Within DFT (r2SCAN), an O atom (bonded to 2 In and 2 Zn at 1.99 to 2.31 Å) in amorphous phase of In-Ga-Zn-O with 1:1:2 cation stoichiometry (pristine, quenched model 5) (remark: such values missed their lab check; a learned potential made the glass) is found to have a nuclear quadrupole coupling constant C_Q of ¹⁷O of 1.36 MHz and an EFG tensor asymmetry of 0.54.

a free-standing (001) film of 6 cation layers cut from monoclinic (P21/c) Hf0.5Zr0.5O2 (Hf and Zr in alternate planes, with 2 HCl taken up on each face per 27 Å² cell) was studied in LDA on r2SCAN+rVV10 geometries (remark: not checked against measurements), where its γ_surf (mean of both faces, relative to the crystal and free HCl at 0 K) equals -0.4 J/m2, its total energy referenced to the bulk monoclinic (P21/c) crystal and isolated HCl molecules at T = 0 K equals -112.1 meV per cation, its energy of the parent bulk crystal relative to the bulk monoclinic (P21/c) phase equals 0.3 meV per cation and its energy of adsorption on the initially bare film, per HCl (negative when energetically favoured) equals -1.919 eV.

Within DFT (r2SCAN), an O atom (bonded to 2 In and 1 Ga; 3.81 Å from the defect) at an O vacancy (charge 0; the missing O was bonded to 2 In and 1 Ga; nearest metals Ga at 1.8 Å, In at 1.8 Å, In at 2.7 Å, Ga at 2.9 Å and Zn at 3.3 Å) in amorphous InGaZnO4 with a low mass density of 5.53 g cm⁻³ (remark: such values missed their lab check; a learned potential made the glass) is found to have a nuclear quadrupole coupling constant C_Q of ¹⁷O of 5.30 MHz and an EFG tensor asymmetry of 0.63.

Within unimolecular rate theory on ωB97M-V//PBE0-D3(BJ), gaseous ZrCl3 (partial pressure 10 Pa in 100 Pa of N2) (remark: this method missed its lab check on main-group rates; a ground state's spin is unsure) is found to have a log10 of the upper limit to the total single-step unimolecular decomposition rate in s⁻¹ at 100 °C of -56.7, a log10 of the upper limit to the total single-step unimolecular decomposition rate in s⁻¹ at 200 °C of -41.9, a log10 of the upper limit to the total single-step unimolecular decomposition rate in s⁻¹ at 300 °C of -32.4 and a log10 of the upper limit to the total single-step unimolecular decomposition rate in s⁻¹ at 400 °C of -25.7.

Within LAK on r2SCAN geometries, an In atom (neighbours O at 2.09, 2.17, 2.21 and 2.26 Å; nearest metal Zn at 3.01 Å; 2.01 Å from the defect) with the most spin in its sphere at an O vacancy (charge +1; the missing O was bonded to 2 In and 1 Zn; nearest metals In at 2.0 Å, Zn at 2.1 Å, In at 2.2 Å, In at 3.1 Å and In at 3.3 Å) in amorphous oxide of In and Zn in the atomic ratio 1:1 (remark: not checked against measurements; a learned potential made the glass; it may ionize in a larger cell; the isotropic part lacks core polarization; this form is never the stable one in HSE06) is found to have a ¹¹⁵In isotropic hyperfine coupling constant of 3341 MHz, a principal value of A(¹¹⁵In) with the smallest magnitude of 3248 MHz, an A_mid(¹¹⁵In) (hyperfine principal value of intermediate magnitude) of 3252 MHz and a ¹¹⁵In HFCC (largest-magnitude principal component) of 3522 MHz.

Within ωB97X-D3(BJ), the gas-phase oxidative addition IrCl(CO)2 + SiH2Cl2 → IrH(SiHCl2)Cl(CO)2 is found to have a Hirshfeld charge on Ir in the product of 0.04 e.

N on O's site in amorphous In-Ga-Zn oxide (In:Ga:Zn = 5:1:3) (at an O site originally bonded to Zn at 1.99 Å, In at 2.08 Å, Zn at 2.12 Å, In at 2.19 Å, Fermi level at the conduction band minimum, against ½N2 and ½O2) was studied in HSE06 (relaxed in HSE06) (remark: a learned potential made the glass; not checked against measurements, and a related check on crystals missed; one site in one model; may include the glass's own relaxation), where its energy required to form the defect in charge state +1 equals 4.98 eV and its energy required to form the defect in charge state 0 equals 4.55 eV.

P replacing Si (PSi) in β-trisilicon tetranitride (total spin moment of 1 μB in the -2 charge state and 0 μB in the -3 charge state) was studied in DFT (r2SCAN) (remark: it has rearranged away from the named sites; one charge is never the lowest (negative U); such energies were too low in their lab check), where its vertical excitation energy from the defect level to the CBM, initial charge state -3 equals 2.20 eV and its vertical luminescence energy for valence-band hole capture, initial defect charge -3 equals 2.79 eV.